According to r²SCAN on r²SCAN+rVV10 geometries, 2H-stacked MoTe2 (P63/mmc) in which selenium substitutes for 2.08% of the tellurium atoms (impurity density 5.4×10²⁰ cm⁻³) (non-SOC calculation, bulk layered phase, ordered array of charge-neutral dopants, undoped lattice constants from r2SCAN+rVV10) (remark: not checked against measurements) has a shift of the valence band edge on doping (aligned at the host's cores) of 0.007 eV, a spectral weight kept by the valence band edge of 100 %, a share of the valence band edge on Se of 0.6 %, a shift of the conduction band edge on doping (aligned at the host's cores) of 0.007 eV, a spectral weight kept by the conduction band edge of 99 % and a share of the conduction band edge on Se of 0.4 %.